## Sn(101)/CuS(0001), lattice match 2
r²SCAN+rVV10 results
closest atomic contact across the interface: 2.56 Å

## Sn(100) on a rock salt-structured NaCl(110) substrate
r²SCAN+rVV10 results
remark: this method failed a lab check: a work of adhesion's change between two substrates
reversible work per unit area to separate the interface into two free surfaces: 0.310 J/m²
effective work of adhesion min(W_sep, 2γ_metal): 0.314 J/m²
θc: 118 deg

## Na(110)/ScPtSb(110)
r²SCAN+rVV10 results
remark: this method failed a lab check: work of separation
work per unit area to separate the interface into two free surfaces: 1.16 J/m²

## SiGe(001)/Eu interface
r2SCAN results
interfacial energy γ: -1.10 J/m²

## Pb2CoLa6 [Fm-3m, cubic]
r2SCAN results
compression modulus: 38 GPa

## SrGeO3(10-1) on top of Ag3PS4(010)
r²SCAN+rVV10 with HSE06 band edges results
valence band lineup (SrGeO3 measured from Ag3PS4): -2.21 eV
conduction band lineup (SrGeO3 measured from Ag3PS4): 0.762 eV

## 2D heterostructure PtSe2/HfS2
HSE06 with r²SCAN's spin-orbit shift results
calculated Eg(HfS2): 2.01 eV
calculated Eg(PtSe2): 1.74 eV

## Al3InP4 [P-43m, cubic]
HSE06 with spin-orbit coupling where it matters, over all directions results
CBM effective mass: 0.44 m_0

## CaF2 [Pnma]
r²SCAN+rVV10 results
compression modulus: 92 GPa
expt.: bulk modulus 74 GPa (α-PbCl2 type, high-pressure phase, extrapolated to zero pressure)

## MgCl2(0001) on top of Si(110), lattice match 2
r²SCAN+rVV10 with HSE06 band edges results
valence band lineup (MgCl2 measured from Si): -3.74 eV
conduction band lineup (MgCl2 measured from Si): 2.15 eV

## I41/amd Sn(100) on R-3m SrNiF6(11-20)
r²SCAN+rVV10 results
remark: this method failed a lab check: work of separation
work per unit area to separate the interface into two free surfaces: 1.80 J/m²

## BeTe(110)/Ba4As2O(001)
r²SCAN+rVV10 results
work per unit area to separate the interface into two free surfaces: 0.403 J/m²
closest atomic contact across the interface: 2.10 Å
interface dipole (ID): 0.985 eV

## AlP(110)/YScO3(100)
r²SCAN+rVV10 results
work per unit area to separate the interface into two free surfaces: 1.99 J/m²
closest atomic contact across the interface: 1.79 Å
interface dipole (ID): 1.56 eV

## Co2Si(001)/trigonal SiO2(10-10)
r²SCAN+rVV10 results
closest atomic contact across the interface: 1.72 Å

## Pnma Ru2Si(010) on P6/mmm TaB2(10-11)
r²SCAN+rVV10 results
work per unit area to separate the interface into two free surfaces: 3.89 J/m²
closest atomic contact across the interface: 2.07 Å
interfacial contact potential: 0.367 eV

## trigonal SiO2(10-10)/HfS3(001)
r²SCAN+rVV10 results
closest atomic contact across the interface: 1.67 Å

## HfTe2(0001)/Mo3B2(100)
r²SCAN+rVV10 results
work per unit area to separate the interface into two free surfaces: 1.55 J/m²
closest atomic contact across the interface: 2.29 Å
interfacial contact potential: 0.985 eV

## Sb2Te3(0001) on top of MgO(100)
r²SCAN+rVV10 with HSE06 band edges results
valence band lineup (Sb2Te3 measured from MgO): 1.59 eV
conduction band lineup (Sb2Te3 measured from MgO): -4.89 eV

## Fm-3m Al(111) on P-31m Li2ZrF6(10-11), fit 4
r²SCAN+rVV10 with HSE06 band edges results
remark: this method failed a lab check: a barrier's change between two metals on one substrate
φBn: 0.727 eV
φBp: 8.26 eV

## CuHfGe2 [P4/nmm, tetragonal]
r2SCAN results
W_adh with Zn(0001) (DFT, r²SCAN): 1.45 J/m²
wetting ratio Wad/2γ with Zn(0001) (r²SCAN): 1.861

## Sn(110)/fcc Co(110), lattice match 4
r²SCAN+rVV10 results
work per unit area to separate the interface into two free surfaces: 2.74 J/m²
closest atomic contact across the interface: 2.53 Å
interfacial contact potential: -0.0341 eV

## 2D heterostructure CdCl2/Bi2Se3
HSE06 with r²SCAN's spin-orbit shift results
calculated Eg(Bi2Se3): 0.915 eV
calculated Eg(CdCl2): 5.39 eV

## Cr3Ti on amorphous ZrO2
r2SCAN results
remark: a learned potential made the glass; this method failed a lab check: effective work function on HfO₂
WF_eff: 3.93 eV

## Cd8Pd4Li [I4/mmm, tetragonal], (111) surface plane
r2SCAN results
surface energy σ: 0.89 J/m²

## Cmc21 Ca3Ti2O7(100) on I41/a SrWO4(001)
r²SCAN+rVV10 results
work per unit area to separate the interface into two free surfaces: 1.15 J/m²
closest atomic contact across the interface: 2.29 Å
interface dipole (ID): -1.47 eV

## LaCuO2(01-12) contacted by NiSi(111)
r²SCAN+rVV10 with HSE06 band edges results
remark: this method failed a lab check: a barrier's change between two metals on one substrate
φBn: 1.10 eV
φBp: 2.72 eV

## phosphorene on Bi2Te3
r²SCAN+rVV10 results
adhesion energy: 16.6 meV/Å^2
separation between the two sheets: 3.49 Å
interfacial dipole shift: 0.0381 eV

## YPd3(100)/Cu(100), lattice match 3
r²SCAN+rVV10 results
work per unit area to separate the interface into two free surfaces: 3.28 J/m²
closest atomic contact across the interface: 2.39 Å
interfacial contact potential: 0.205 eV

## amorphous Si0.6Al0.4O1.8 on top of GaN
r²SCAN with hybrid band edges results
remark: a learned potential made the glass; this method failed a lab check: barrier for electrons
conduction band offset (CBO, barrier for electrons): 4.02 eV

## Mo2C(010)/CaMg2Sb2(0001)
r²SCAN+rVV10 results
closest atomic contact across the interface: 2.16 Å
interface dipole (ID): 0.903 eV

## InGaO3(0001) contacted by Ca(111)
r²SCAN+rVV10 with HSE06 band edges results
remark: this method failed a lab check: a barrier's change between two metals on one substrate
φBn: -0.334 eV
φBp: 3.63 eV

## P4/mbm V3B2(100) on P-4m2 CdZnTe2(100) [zincblende (110)]
r²SCAN+rVV10 with HSE06 band edges results
remark: this method failed a lab check: a barrier's change between two metals on one substrate
φBn: 0.408 eV
φBp: 1.12 eV